1. PrPtF7 (#14): HSE06 (remark: 4f levels left out) theoretical E_g (direct) 4.76 eV, theoretical SOC-corrected band gap 4.52 eV, theoretical lowest direct energy gap with spin–orbit effects 4.53 eV
2. Sr8As5Br (#82): HSE06 theoretical E_g (direct) 1.88 eV, theoretical SOC-corrected band gap 1.80 eV